First-principles data

formula, space group, method, result
triclinic La2RhRuO8, #2, r2SCAN, EFG V_zz (La) 9.44 ×10²¹ V/m²; electric field gradient asymmetry η at the lanthanum nucleus 0.60; La quadrupolar coupling magnitude 47.0 MHz; position of the highest-frequency peak in the lanthanum NQR spectrum 9.71 MHz; EFG V_zz (Rh) 4.64 ×10²¹ V/m²; electric field gradient asymmetry η at the rhodium nucleus 0.78
orthorhombic LaFe2Al5, #71, r2SCAN, EFG V_zz (La) 11.1 ×10²¹ V/m²; electric field gradient asymmetry η at the lanthanum nucleus 0.08; La quadrupolar coupling magnitude 55.3 MHz; position of the highest-frequency peak in the lanthanum NQR spectrum 11.8 MHz; EFG V_zz (Fe) 2.59 ×10²¹ V/m²; electric field gradient asymmetry η at the iron nucleus 0.34